Computed values

Rh$_{3}$Te$_{2}$ (Cmcm), r²SCAN geometry, a < c < b setting by LAK => ρ₀λ product along a (constant mean free path approximation) 10.1 ×10⁻¹⁶ Ω m², ρλ along the b axis at constant λ 22.2 ×10⁻¹⁶ Ω m², resistivity–mean free path product for transport along c, constant-λ approximation 22.8 ×10⁻¹⁶ Ω m², ratio λ/⟨σ⟩ of mean free path to direction-averaged conductivity (constant λ) 16.0 ×10⁻¹⁶ Ω m²
HBr on clean Rh(111), non-dissociative adsorption, θ = 1.01 nm⁻² by rev-vdW-DF2 (remark: the same calculation in r2SCAN+rVV10 missed its lab check; at best metastable, as a reacted form is lower in r2SCAN+rVV10) => electronic adsorption energy ΔE$_{ads}$, exothermic negative -0.46 eV
Cl on the Si site at the (112)[1-10] symmetric tilt grain boundary in C11b MoSi$_{2}$, Si-site substitution at the loosest site, GB area per solute 0.82 nm² by r2SCAN meta-GGA (remark: not checked against measurements) => segregation energy from substitutional solution in the MoSi$_{2}$ bulk (negative when the solute is bound) -1.04 eV
Ag (Fm-3m), unsupported nanowire of diameter 1.03 nm with its axis along [110], made, 14-atom repeat unit by RPBE on rescaled r2SCAN geometries (remark: this method missed its lab check on elements' work functions) => WF 4.04 eV
HfZrO$_{4}$ (Pc), La incorporated on the Zr sublattice (LaZr), polar orthorhombic phase, Hf and Zr in alternate (001) planes, charge +2, spin 3/2, about C1 symmetry, nucleus: O with 2 Hf at 2.08 to 2.09 Å, 1 O at 2.29 Å and 1 La at 2.43 Å, 4.4 Å from the atom with the most spin by PBEsol on HSE06 geometries (remark: a lower, rearranged state exists; the ground state is unsure; the defect's images may have set the spin's place) => ¹⁷O Fermi contact term -11.0 MHz, ¹⁷O axial hyperfine parameter b with A∥ = a + 2b -17.4 MHz, ¹⁷O quadrupolar coupling constant C$_{Q}$ -5.04 MHz, net spin within the atom's Voronoi cell 0.343 electrons
gas-phase ligand exchange Ir(MeCp)(chd) + AlH3 → IrH(chd) + AlH2(MeCp), chd: 1,3-cyclohexadiene by PW6B95-D3(BJ)//ωB97X-D3(BJ) (remark: not checked against measurements) => enthalpy of the singlet transition state for step 1 of 2 relative to the separated reactants at 298 K 13.8 kJ/mol
CH2CNH adsorbed on Cu(111) by rev-vdW-DF2 => zero-point energy change on adsorption (ΔZPE) 0.05 eV, q$_{Bader}$(ads) -0.67 e, change in work function due to adsorption of one adsorbate per 0.9 nm² -0.44 eV, maximum harmonic vibrational wavenumber of the adsorbate 3259 1/cm
Ge dangling bond (backed by three Ge) with added H near the interface of nitrided GeO2 on Ge(001), d$_{int}$ = 0.9 Å (in Ge, from interface #1) by r2SCAN meta-GGA (remark: one site in one model; a lower structure may be missing; not checked against measurements) => E$_{bind}$ of H (isolated-atom reference, positive = stable against loss of the atom), same charge 0 with and without the atom 3.04 eV, energy gained on binding a free hydrogen atom when the Fermi level lies at the valence band maximum of germanium 2.86 eV, H binding energy with respect to the isolated atom, Fermi energy at the centre of the Ge band gap (positive if binding is favourable) 2.73 eV, binding energy referenced to a single H atom in vacuum (n-type limit with E$_{F}$ at the Ge CBM, positive for exothermic binding) 2.60 eV